Simulation summary

Be on Ni's site in amorphous Ni55W45, mean over sites by RPBE on r²SCAN geometries (remark: not checked against measurements; a learned potential made the glass; only 2 sites gave a value; sites were chosen for an easy hop of the host's atom) => binding energy to a neighbouring Ni vacancy (positive if they attract) -0.06 eV, barrier to hop into a neighbouring Ni vacancy 0.97 eV